Simulation summary

At the HSE12s level, Y4Lu4C3N [C2/m, No. 12] shows a theoretical band gap of 0.00 eV.
At the v2-sregTM level, the BaAgF6 (11-20) surface [R-3m, No. 166] (slab thickness = 11.3 Å) shows a theoretical band gap of 0.00 eV.
According to HSE06, the La6Co2N (010) surface [C2/m, No. 12] (slab thickness = 7.7 Å) has a theoretical band gap of 0.00 eV.
According to HISS, the AgCu4Al2 (100) surface [I4/mmm, No. 139] (slab thickness = 7.5 Å) has a theoretical band gap of 0.00 eV.
According to CAM-B3LYP, Li3Nb2VCo3Al3 [Cc, No. 9] has a theoretical band gap of 3.07 eV.
At the AM05 level, the (100) surface of Tl2HgGeTe4 [I-42m] (8.3 Å film) shows a theoretical band gap of 1.14 eV.
At the HSE06 level, LaPdSi2 [Cmcm, No. 63] shows a theoretical band gap of 0.00 eV.
At the PBEsol level, the Mg3RhPt2In3 (10-10) surface [P-62m, No. 189] (slab thickness = 13.3 Å) shows a theoretical band gap of 0.00 eV.
According to PBEsol, the (110) surface of Cs4TlCl5 [I4] (7.6 Å film) has a theoretical band gap of 3.97 eV.
According to HSE06, V11Mo [Immm, No. 71] has a theoretical band gap of 0.00 eV.
According to r²SCAN, a freestanding sheet of SrCdAsI [R-3m, No. 166] (2-layer-thick film) has a theoretical band gap of 1.07 eV.
At the MS1 level, the Y5SiSe4 (100) surface [I4/m, No. 87] (slab thickness = 13.6 Å) shows a theoretical band gap of 0.00 eV.
At the PBEsol level, GdCuIn [P-62m] shows a theoretical band gap of 0.00 eV.
According to HSEsol, the RbSnCl3 (100) surface [P21/m, No. 11] (slab thickness = 16.5 Å) has a theoretical band gap of 4.07 eV.
According to HISS, the GaAlAsSb (100) surface [Pmm2, No. 25] (slab thickness = 14.6 Å) has a theoretical band gap of 1.27 eV.
At the PBEsol level, the Y2Co2Ga (100) surface [Cmmm, No. 65] (slab thickness = 3.7 Å) shows a theoretical band gap of 0.00 eV.
According to r2SCAN+SOC, the Ag3Te (10-10) surface [P63/mmc, No. 194] (slab thickness = 10.7 Å) has a theoretical band gap of 0.16 eV.
According to HISS, Ni2Cu3Al2In3 [Cm, No. 8] has a theoretical band gap of 0.00 eV.
At the HSE06 level, Mg2PtAg3O6 [C2/m] shows a theoretical band gap of 0.00 eV.
At the HSE06 level, a thin (100)-oriented layer of SrMg2Ir2 (≈11-Å-thick layer with the outermost Ir substituted by Rh, indices in the ordered crystal's lattice basis) shows a theoretical band gap of 0.00 eV.
According to HSE06, a (100) film of CaSn4Se6 (about 9 Å thick (on the ordered crystal's own axes), with Te for the outermost Se) has a theoretical band gap of 0.00 eV.
At the r²SCAN level, the (100) surface of SrRuNiSi2 [I-4m2] (4.0 Å film) shows a theoretical band gap of 0.00 eV.
At the MS0 level, Ag2Al [P2/m, No. 10] (remark: doubtful: it relaxed to a cell whose proportions differ from the given one's by over 8%) shows a theoretical band gap of 0.00 eV.
According to PBEsol, the Ti2NiAl3 (10-10) surface [P63/mmc, No. 194] (slab thickness = 8.8 Å) has a theoretical band gap of 0.00 eV.